Computed values

1. hexagonal La2CrAl3 (P63/mmc, No. 194), (10-10) surface, 4.9 Å thin film: r2SCAN+rVV10 mean density of states in a window of roughly ±0.2 eV centred on EF 0.713 states/eV per atom, spin polarisation in the vicinity of the Fermi level 6.48 %, maximum local spin moment 3.718 μB
2. tetragonal Hf5In3 (P4/mmm, No. 123), (110) surface, 8.7 Å thin film: r2SCAN+D3(BJ) mean density of states in a window of roughly ±0.2 eV centred on EF 1.035 states/eV per atom
3. tetragonal ordered In0.6Ga0.4Te (I4/mmm, No. 139): HSEsol mean density of states in a window of roughly ±0.2 eV centred on EF 0.376 states/eV per atom
4. rhombohedral Mg2YPd4Al (R-3m, No. 166), (11-20) surface, 9.0 Å thin film: HSE06 hybrid DFT mean density of states in a window of roughly ±0.2 eV centred on EF 0.361 states/eV per atom
5. trigonal Y3Sb2Te (P-3m1, No. 164): r2SCAN-L mean density of states in a window of roughly ±0.2 eV centred on EF 0.322 states/eV per atom
6. AlTiSiN (P63mc): r2SCAN meta-GGA mean density of states in a window of roughly ±0.2 eV centred on EF 0.571 states/eV per atom
7. trigonal Zr3C2N (P-3m1, No. 164), (10-10) surface, 5.7 Å thin film: DFT (PBEsol) mean density of states in a window of roughly ±0.2 eV centred on EF 0.690 states/eV per atom
8. tetragonal CaIr2GaSi (P4/nmm, No. 129), (100) surface, 4.1 Å thin film: SCAN+rVV10 (remark: doubtful) mean density of states in a window of roughly ±0.2 eV centred on EF 0.489 states/eV per atom
9. half-Heusler MgCuSb (F-43m), (110) surface, 6.5 Å film: r2SCAN meta-GGA mean density of states in a window of roughly ±0.2 eV centred on EF 0.269 states/eV per atom
10. In3Ga2Sn2 (C2/m), (100) surface, 5.1 Å film: r2SCAN meta-GGA mean density of states in a window of roughly ±0.2 eV centred on EF 0.515 states/eV per atom
11. tetragonal IrPtNi2Al4 (I4mm, No. 107), (100) surface, 10.1 Å thin film: OFR2 mean density of states in a window of roughly ±0.2 eV centred on EF 0.399 states/eV per atom
12. Ti2NbIn (Cmcm), (001) surface, 9.4 Å film: r2SCAN meta-GGA mean density of states in a window of roughly ±0.2 eV centred on EF 1.250 states/eV per atom
13. TaRuRhGe, thin film exposing the (100) face, around 8 angstroms thick, outermost rhodium swapped out for cobalt: HSE06 hybrid DFT mean density of states in a window of roughly ±0.2 eV centred on EF 0.354 states/eV per atom
14. tetragonal PtNi3Al4 (I4/mmm, No. 139), (100) surface, 10.3 Å thin film: DFT (PBEsol) mean density of states in a window of roughly ±0.2 eV centred on EF 0.506 states/eV per atom
15. monoclinic Mo2ReSe6 (Cm, No. 8), freestanding sheet, 2-layer: HSE06+D3(BJ) mean density of states in a window of roughly ±0.2 eV centred on EF 0.290 states/eV per atom
16. SrAu6Ge (R-3m), (11-20) surface, 10.3 Å film: WC mean density of states in a window of roughly ±0.2 eV centred on EF 0.278 states/eV per atom
17. ZrNiCuSi2 (I-4m2): r2SCAN meta-GGA mean density of states in a window of roughly ±0.2 eV centred on EF 0.261 states/eV per atom
18. cubic PdAgZn2 (Fm-3m, No. 225), (110) surface, 10.8 Å thin film: r2SCAN meta-GGA mean density of states in a window of roughly ±0.2 eV centred on EF 0.324 states/eV per atom
19. tetragonal CaIn2Ir4Sn4 (I-42m, No. 121), (001) surface, 14.5 Å thin film: r2SCAN+SOC mean density of states in a window of roughly ±0.2 eV centred on EF 0.434 states/eV per atom
20. rhombohedral La6IrCo (R-3, No. 148): optPBE-vdW mean density of states in a window of roughly ±0.2 eV centred on EF 1.111 states/eV per atom
21. tetragonal CoCu3Al (I4mm, No. 107), (110) surface, 7.5 Å thin film: DFT-LDA mean density of states in a window of roughly ±0.2 eV centred on EF 0.824 states/eV per atom, spin polarisation in the vicinity of the Fermi level -49.25 %, maximum local spin moment 1.626 μB
22. orthorhombic V3SiC (Pnma, No. 62), (001) surface, 22.2 Å thin film: DFT (PBEsol) mean density of states in a window of roughly ±0.2 eV centred on EF 0.713 states/eV per atom
23. triclinic LaNiCu2 (P-1, No. 2): DFT-LDA mean density of states in a window of roughly ±0.2 eV centred on EF 0.569 states/eV per atom
24. hexagonal YAuSi (P63mc, No. 186), (11-20) surface, 6.4 Å thin film: r2SCAN+D3(BJ)-ATM+SOC (remark: doubtful) mean density of states in a window of roughly ±0.2 eV centred on EF 0.479 states/eV per atom